Computed values

Compound & Space group & System & Functional & Remark & Result \\
\hline
CsMg₄PAs₂ & P4/mmm & Csᵢ[0] center, 32-atom cell, μ_i = μ_i(pure element) & LDA & doubtful: it includes the strain energy of another functional's geometry & formation enthalpy 2.27 eV \\
MoPd₉Ag₂ & P4/mmm & Cu_Pd center (site 1 of 4), site fraction 1/18 & vdW-DF3-opt1 & - & average DOS within approximately ±0.4 eV of the Fermi level 0.979 states/eV per atom \\
(110) Zr₅Zn₄Ga surface & P4/mmm & film 4.4 angstroms in thickness & HSE06 & - & computed energy gap 0.00 eV \\
AgAuCu2F12 & C2 & - & r2SCAN & - & mean interatomic distance between gold and its 6 nearest neighbouring atoms 2.033 Å \\
CdZn₃S₄ & Cm & - & HSE06 & - & volume 21.3 Å3/atom \\
(100) CoPd₃Ni₄ surface & I4/mmm & film 5.5 angstroms in thickness & HISS & doubtful: the cells may be in different spin or electronic states, so their differences needn't come from the stated change & average DOS within approximately ±0.2 eV of the Fermi level 0.213 states/eV per atom; spin polarization around the Fermi energy -8.30 %; largest local magnetic moment (spin contribution) 2.476 Bohr magnetons \\
NaMg2AlSe4 & I-42m & (100) surface, 15.7 Å film & SOGGA & - & computed lowest direct band-gap energy E_dir 1.600 eV \\
SrPdNiZn & R3m & - & HSE06 & - & computed energy gap 0.00 eV \\
MoRu7 & P-6m2 & (11-20) surface, 6.8 Å film & HISS & - & computed energy gap 0.00 eV \\
MnFe₅CoGe & Pm & - & MACE-MPA-0 (machine-learned potential) & - & speed of sound (shear waves, polycrystal) 2.883 km/s; Debye temperature derived from elastic moduli 421.8 K \\
MgNi2Cu3 & C2/m & Pt substituting for Cu, 1 in 18 & HSE06 & - & substitution energy E_sub -1.12 eV \\
Mg₂Al₂Se₅ & P3̄m1 & Zn_Al center, site fraction 1/8 & rev-vdW-DF2 & - & substitution energy E_sub 1.13 eV \\
Sc3Zn4Al2 & C2/m & (010) surface, 4.3 Å film & HSE06 & - & computed energy gap 0.00 eV \\
YLuCu₂C₂ & Fmmm & - & PET-OMat-S (machine-learned potential) & - & Voigt–Reuss–Hill shear modulus 58.63 GPa; aggregate Young's modulus Y (VRH) 151.4 GPa; max. Γ phonon freq. (computed cell) 827.6 cm-1; energy of mixing ΔE_mix (reference states: YCuC and LuCuC, both in space group P42/mmc) 2.290 meV per atom; isotropic Poisson ratio (VRH) 0.291; polycrystalline P-wave velocity 5.182 km/s \\
Tb2BiO2 & I4/mmm & (100) surface, 7.7 Å film & PET-OMat-S (machine-learned potential) & - & γ_surf 0.85 J/m^2 \\
Ba₃Ti₂O₆ & I4/mmm & V_Ti[0] center, 44-atom cell, μ_i = μ_i(pure element) & r2SCAN & - & formation enthalpy 1.94 eV \\
MgLa₂VO₆ & R3̄ & neutral vanadium on the La site, supercell of 30 atoms & PBEsol & - & average DOS within approximately ±0.4 eV of the Fermi level 0.376 states/eV per atom; spin polarization around the Fermi energy 91.61 %; M_tot per cell 5 Bohr magnetons; largest local magnetic moment (spin contribution) 1.610 Bohr magnetons \\
(100) CdZn₄S₃Te₂ surface & Imm2 & film 8.1 angstroms in thickness & HSE06 & - & γ_surf 0.27 J/m^2 \\
Hf₃Ti₃Ge₂Si & P31m & Hf_Ti[0] center, 27-atom cell, μ_i = μ_i(pure element) & mBEEF & doubtful: it includes the strain energy of another functional's geometry & formation enthalpy 0.30 eV \\
stannite Cu₂ZnGeSe₄ & - & Sn_Se center, site fraction 1/16 & HSE06 & - & computed gap between the highest occupied and lowest unoccupied levels 0.000 eV \\
Hf₂Ta₂C₃ & P1̄ & Ta_Hf[0] center, supercell of 35 atoms & r2SCAN & - & average outward breathing displacement of the defect's nearest neighbours -0.032 Å; largest displacement of a host atom 0.040 Å \\
Zr₃Ni₂Si₄ & C2/m & - & AM05 & - & average DOS within approximately ±0.4 eV of the Fermi level 0.410 states/eV per atom \\
CsTlF2 & C2/m & (010) surface, 8.3 Å film & LDA & - & computed lowest direct band-gap energy E_dir 3.905 eV \\
CoSn & - & slab cut parallel to the (101̄0) plane, roughly 10 Å in thickness, outermost Sn sites occupied by Pb & HSE06 & - & spin polarization around the Fermi energy 4.02 %; largest local magnetic moment (spin contribution) 1.603 Bohr magnetons \\
TiNiSnS₃ & P2₁/m & - & rVV10 & - & volume 19.3 Å3/atom \\
Cu₉Zn₂Ge & P4/mmm & Bᵢ[0] center, supercell of 48 atoms & r2SCAN+SOC & - & average DOS within approximately ±0.4 eV of the Fermi level 0.251 states/eV per atom \\
(100) YWN₃ surface & Ama2 & film 3.7 angstroms in thickness & HSE06 & - & γ_surf 1.21 J/m^2 \\
(112̄0) NiCu₃ surface & R3̄m & film 3.7 angstroms in thickness & PBEsol & - & mean NN distance 2.394 Å; vertical distance between the film's topmost and bottommost nuclei 2.415 Å; minimum interatomic distance 2.236 Å \\
Na₂HOBr & P2₁/m & V_H[0] center, supercell of 30 atoms & TM & - & M_tot per cell 1 Bohr magnetons; largest local magnetic moment (spin contribution) 0.710 Bohr magnetons \\
MoSSe & - & Sb_Se center in a sheet, site fraction 1/12 & HSE06 & doubtful & ionisation energy 5.83 eV \\
(010) Li₂S surface & Pnma & film 7.5 angstroms in thickness & HSE06 & - & computed energy gap 3.93 eV \\
(100) Mn₂CoNi surface & I4̄m2 & film 3.5 angstroms in thickness & HSE06 & doubtful: it includes the strain energy of another functional's geometry & γ_surf 0.53 J/m^2 \\